Within DFT (LDA), Y2Sc3N5 in R-3m (+1% biaxial strain in the (0001) plane) is found to have an atomic volume of 12.3 Å³ per atom.
Ti4Co5Ni in P4/mmm (+0.8% uniaxial strain along [100]) was studied in DFT-PBE (remark: doubtful), where its electronic density of states near the Fermi level (within about 0.2 eV) equals 1.095 states/eV per atom, its DOS spin polarization near E_F equals -9.19 %, its max. atomic spin moment m_s equals 0.974 μ_B and its E_strain equals 0.289 meV/atom.
Within HSE06@PBE, MgZnGe2O6 in R3 (+1.6% uniaxial strain along [0001]) is found to have a calculated band gap of 4.76 eV.
Within hybrid DFT (HSE06), In2PAs in P-4m2 is found to have a calculated band gap of 0.73 eV.
PbSi7C8 in P3m1 was studied in SevenNet-l3i5 (machine-learned potential), where its G_VRH equals 106.5 GPa, its polycrystalline Young's modulus (Hill) equals 271.0 GPa, its second-order elastic constant C11 equals 361.6 GPa, its second-order elastic constant C12 equals 140.9 GPa, its second-order elastic constant C13 equals 99.43 GPa and its second-order elastic constant C33 equals 378.2 GPa.
Within DFT-PBE, MgBe4Au3 in R3 is found to have a ΔE_f of -0.12 eV atom⁻¹.
MnFeCo in I4mm (+2.25% shear strain between [100] and [001]) was studied in DFT-PBEsol (remark: doubtful), where its net spin moment equals 0.42 μB per atom.
Sn2Pt2S7Se in P3m1 (-2.25% biaxial strain in the (0001) plane, other dimensions held) was studied in PBE+D3(BJ), where its calculated direct band gap equals 1.310 eV.
InS (indium(II) sulfide) in Fm-3m (at 1 GPa) was studied in WC+SOC, where its electronic density of states near the Fermi level (within about 0.2 eV) equals 0.504 states/eV per atom.
SnGe3 in P63mc (+3% uniaxial strain along [0001]) was studied in DFT (r2SCAN), where its average Poisson strain equals -0.453 %.
Within DFT-PBEsol, LaLuAl2O6 in R32 (+1.2% biaxial strain in the (0001) plane) is found to have a unit-cell parameter a of 5.348 angstrom, a unit-cell parameter c of 12.72 angstrom, a density ρ of 7.330 g/cm³, an average nearest-neighbor distance ⟨d_NN⟩ of 1.985 angstrom, a minimum distance from La to its nearest neighbors of 2.378 angstrom and a longest La–neighbour distance in the first coordination sphere of 2.378 angstrom.
Within DFT-PBEsol, Lu2GaAlO6 in Cm (remark: doubtful) is found to have a hole effective mass m_h* harmonically averaged over directions of 1.681 m_e.
Within PBE+U, LiBaVF6 in P-31c is found to have an atomic volume of 15.6 Å³ per atom.
Within rev-vdW-DF2, SnSe in Pnma (on the lattice of SnS) is found to have an average nearest-neighbor distance ⟨d_NN⟩ of 2.749 angstrom and an average distance from the Se site to its 3 nearest neighbors of 2.786 angstrom.
Within DFT-PBE, BaSrTi2O6 (BST 50/50) in P4/mmm (+2.4% biaxial strain in the (100) plane) is found to have an atomic volume of 13.1 Å³ per atom.
Pb2CGe in P-4m2 was studied in DFT-PBEsol, where its density ρ equals 8.391 g/cm³, its average nearest-neighbor distance ⟨d_NN⟩ equals 2.453 angstrom, its unit-cell parameter a equals 4.013 angstrom, its unit-cell parameter c equals 6.133 angstrom and its average distance from the Pb site to its 2 nearest neighbors equals 2.371 angstrom.